Crystal  System  Functional  Remark  a_iso(⁷³Ge) [MHz]  b(⁷³Ge) (hyperfine tensor with A∥ = a + 2b) [MHz]
Ge  silver on a lattice site, at the measured lattice, charge -2, spin 1/2, about Cs symmetry, nucleus: Ge with 4 Ge at 2.43 to 2.46 Å, 6.17 Å from the atom with the most spin  DD-PBE0 on HSE06 geometries  probably depends on the cell's size; sensitive to the k-mesh; the isotropic part lacks core polarization  -5.00  -0.80